According to r2SCAN+rVV10, the (111) surface of HfOS (P213) (remark: from the mean of two faces 0.7 eV apart) has an E<sub>vac</sub> − E<sub>CBM</sub> (semilocal DFT) of 3.64 eV and an ionization potential (semilocal DFT) of 6.90 eV. At the r2SCAN meta-GGA level, Sn<sub>2</sub>OI<sub>2</sub>(111) surface (C2/m, No. 12) shows an E<sub>vac</sub> − E<sub>CBM</sub> (semilocal DFT) of 3.59 eV and an ionization potential (semilocal DFT) of 5.30 eV. At the r2SCAN+rVV10 level, CaCdO<sub>2</sub>(110) surface (P4/mmm, No. 123) shows an E<sub>vac</sub> − E<sub>CBM</sub> (semilocal DFT) of 3.31 eV and an ionization potential (semilocal DFT) of 4.31 eV. According to r2SCAN+rVV10, the (110) surface of Zn3BeSe4 (P-43m) has an E<sub>vac</sub> − E<sub>CBM</sub> (semilocal DFT) of 3.53 eV and an ionization potential (semilocal DFT) of 6.02 eV. At the r2SCAN+rVV10 level, the (110) surface of BeO (Pm-3n) shows an E<sub>vac</sub> − E<sub>CBM</sub> (semilocal DFT) of 1.86 eV and an ionization potential (semilocal DFT) of 7.51 eV. In the lab, BeO (P63mc) shows an electron affinity of 1.5 eV. At the r2SCAN+rVV10 level, chalcopyrite LiAlTe<sub>2</sub>(101) surface (remark: from the mean of two faces 0.9 eV apart; about 0.3 eV more on a face of like energy) shows an E<sub>vac</sub> − E<sub>CBM</sub> (semilocal DFT) of 2.94 eV and an ionization potential (semilocal DFT) of 5.61 eV. According to r2SCAN+rVV10, the (001) surface of SiSe2 (P42/nmc) has an E<sub>vac</sub> − E<sub>CBM</sub> (semilocal DFT) of 3.80 eV and an ionization potential (semilocal DFT) of 5.06 eV. According to r2SCAN+rVV10, ZrS<sub>3</sub>(001) surface (P2<sub>1</sub>/m, No. 11) has an E<sub>vac</sub> − E<sub>CBM</sub> (semilocal DFT) of 4.81 eV and an ionization potential (semilocal DFT) of 6.15 eV. According to r2SCAN+rVV10, scheelite-type CaMoO<sub>4</sub>(001) surface (I4<sub>1</sub>/a, No. 88) has an E<sub>vac</sub> − E<sub>CBM</sub> (semilocal DFT) of 4.01 eV and an ionization potential (semilocal DFT) of 7.78 eV. According to r2SCAN+rVV10, LiGeSbSe<sub>3</sub>(11-20) surface (P3m1, No. 156) has an E<sub>vac</sub> − E<sub>CBM</sub> (semilocal DFT) of 4.02 eV and an ionization potential (semilocal DFT) of 4.80 eV. At the r2SCAN+rVV10 level, the (0001) surface of TlTbSe2 (R-3m) (remark: 4f levels left out) shows an E<sub>vac</sub> − E<sub>CBM</sub> (semilocal DFT) of 2.31 eV and an ionization potential (semilocal DFT) of 3.74 eV. According to r2SCAN+rVV10, Cd<sub>4</sub>Te<sub>3</sub>Se(010) surface (Pmm2, No. 25) has an E<sub>vac</sub> − E<sub>CBM</sub> (semilocal DFT) of 4.55 eV and an ionization potential (semilocal DFT) of 5.53 eV. At the r2SCAN+rVV10 level, VF<sub>3</sub>(10-14) surface (R-3c, No. 167) shows an E<sub>vac</sub> − E<sub>CBM</sub> (semilocal DFT) of 6.63 eV and an ionization potential (semilocal DFT) of 7.17 eV. At the r2SCAN+rVV10 level, the (0001) surface of TlSmTe2 (R-3m) (remark: 4f levels left out) shows an E<sub>vac</sub> − E<sub>CBM</sub> (semilocal DFT) of 2.79 eV and an ionization potential (semilocal DFT) of 3.49 eV. According to r2SCAN+rVV10, ullmannite-type BiIrSe(100) surface (remark: about 0.3 eV less on a face of like energy) has an E<sub>vac</sub> − E<sub>CBM</sub> (semilocal DFT) of 4.17 eV and an ionization potential (semilocal DFT) of 5.12 eV. According to r2SCAN+rVV10, NaCuTiS<sub>3</sub>(100) surface (Pnma, No. 62) has an E<sub>vac</sub> − E<sub>CBM</sub> (semilocal DFT) of 3.12 eV and an ionization potential (semilocal DFT) of 3.38 eV. At the r2SCAN+rVV10 level, GaAs(110) surface shows an E<sub>vac</sub> − E<sub>CBM</sub> (semilocal DFT) of 4.37 eV and an ionization potential (semilocal DFT) of 5.16 eV. Experimentally, it has an electron affinity of 4.07 eV (single crystal, (110) face, photoelectric threshold minus gap) and an ionisation energy of 5.47 eV (single crystal, (110) face, cleaved surface, photoelectric yield spectra). According to r2SCAN+rVV10, wurtzite-derived Zn<sub>3</sub>WN<sub>4</sub>(010) surface has an E<sub>vac</sub> − E<sub>CBM</sub> (semilocal DFT) of 2.78 eV and an ionization potential (semilocal DFT) of 5.76 eV. According to r2SCAN+rVV10, ZnTiN<sub>2</sub>(100) surface (Pna2<sub>1</sub>, No. 33) has an E<sub>vac</sub> − E<sub>CBM</sub> (semilocal DFT) of 2.15 eV and an ionization potential (semilocal DFT) of 4.83 eV. At the r2SCAN+rVV10 level, SmCrO<sub>4</sub>Br(001) surface (C2/m, No. 12) (remark: 4f levels left out) shows an E<sub>vac</sub> − E<sub>CBM</sub> (semilocal DFT) of 6.00 eV and an ionization potential (semilocal DFT) of 6.81 eV. According to r2SCAN+rVV10, the (0001) surface of BiInSe3 (R3m) (remark: from the mean of two unlike faces) has an E<sub>vac</sub> − E<sub>CBM</sub> (semilocal DFT) of 4.77 eV and an ionization potential (semilocal DFT) of 5.63 eV. At the r2SCAN+rVV10 level, YVO<sub>3</sub>(100) surface (Pnma, No. 62) (remark: about 0.8 eV less on a face of like energy) shows an E<sub>vac</sub> − E<sub>CBM</sub> (semilocal DFT) of 3.47 eV and an ionization potential (semilocal DFT) of 3.70 eV. At the r2SCAN+rVV10 level, the (11-1) surface of Al2Si2O7 (C2/c) shows an E<sub>vac</sub> − E<sub>CBM</sub> (semilocal DFT) of 2.36 eV and an ionization potential (semilocal DFT) of 8.42 eV. According to r2SCAN+rVV10, CsNdCdTe<sub>3</sub>(010) surface (Cmcm, No. 63) (remark: 4f levels left out) has an E<sub>vac</sub> − E<sub>CBM</sub> (semilocal DFT) of 1.41 eV and an ionization potential (semilocal DFT) of 3.02 eV. At the r2SCAN meta-GGA level, Hf<sub>3</sub>ZrO<sub>8</sub>(11-2) surface (P-1, No. 2) shows an E<sub>vac</sub> − E<sub>CBM</sub> (semilocal DFT) of 2.71 eV and an ionization potential (semilocal DFT) of 7.19 eV. According to r2SCAN+rVV10, Y<sub>2</sub>MoTe<sub>3</sub>O<sub>12</sub>(100) surface (Pnma, No. 62) has an E<sub>vac</sub> − E<sub>CBM</sub> (semilocal DFT) of 3.57 eV and an ionization potential (semilocal DFT) of 6.85 eV. According to r2SCAN+rVV10, the (111) surface of Ba2NiWO6 (Fm-3m) (remark: about 1.4 eV more on a face of like energy) has an E<sub>vac</sub> − E<sub>CBM</sub> (semilocal DFT) of 1.51 eV and an ionization potential (semilocal DFT) of 4.55 eV. At the r2SCAN meta-GGA level, Mg<sub>2</sub>SeS(100) surface (P-4m2, No. 115) (remark: from the mean of two faces 0.5 eV apart) shows an E<sub>vac</sub> − E<sub>CBM</sub> (semilocal DFT) of 3.11 eV and an ionization potential (semilocal DFT) of 6.57 eV. According to r2SCAN+rVV10, Cs<sub>2</sub>SbF<sub>5</sub>(010) surface (Cmcm, No. 63) has an E<sub>vac</sub> − E<sub>CBM</sub> (semilocal DFT) of -0.14 eV and an ionization potential (semilocal DFT) of 5.29 eV. At the r2SCAN+U+rVV10 level, MnHAsO<sub>4</sub>·H<sub>2</sub>O(001) surface (P2<sub>1</sub>, No. 4) (remark: about 0.4 eV less on a face of like energy; a learned potential puts a cut that couldn't be used 0.49 J/m² lower) shows an E<sub>vac</sub> − E<sub>CBM</sub> (semilocal DFT) of 4.13 eV and an ionization potential (semilocal DFT) of 6.74 eV. According to r2SCAN+rVV10, the (001) facet of litharge (PbO) has an E<sub>vac</sub> − E<sub>CBM</sub> (semilocal DFT) of 2.86 eV and an ionization potential (semilocal DFT) of 4.31 eV. According to r2SCAN+rVV10, zircon-type NdVO<sub>4</sub>(100) surface (remark: 4f levels left out) has an E<sub>vac</sub> − E<sub>CBM</sub> (semilocal DFT) of 4.44 eV and an ionization potential (semilocal DFT) of 7.81 eV.